| Crystal | Space group | Functional | Remark | Mixing enthalpy with respect to F222 TiNbGe4 and F222 HfNbGe4 [meV per atom] |
|---|---|---|---|---|
| ordered Hf0.5Ti0.5NbGe4 | C222, No. 21 | LDA | doubtful: it includes the strain energy of another functional's geometry | 0.540 |